Simulation summary

* copper metasilicate (P-1, triclinic): r2SCAN+U+rVV10 formation energy -2.14 eV atom⁻¹
* MgSc3GeN5 (P1, triclinic): r²SCAN net spin moment 0.00 μ_B/atom
* MgGaCl3 (R-3c, rhombohedral): r²SCAN V/N 23.5 Å³/atom
* NdYSc2O6 (P21/m, monoclinic): r²SCAN (remark: 4f levels left out) computed E_gap 4.92 eV
* Sr2NbMoO6 (I4/m, tetragonal): r²SCAN V/N 13.0 Å³/atom
* (30-31) Ni3GaSi2 surface (P6/mmm, hexagonal), no spin: r²SCAN vacuum work function 4.93 eV
* CuMgCrTe3 (P-31m, trigonal): r2SCAN+rVV10 maximum local magnetic moment 3.24 Bohr magnetons, net magnetization 0.00 T, ferromagnetic stabilization energy relative to the lowest competing magnetic order -2 meV per magnetic atom
* Ta2Mn4Al3C3 (Cmcm): r²SCAN ρ 8.12 g/cm^3, signed distance to the hull of all other phases (positive above) 84 meV/atom, cohesive energy 5.52 eV atom⁻¹, DOS at EF 0.42 per eV per atom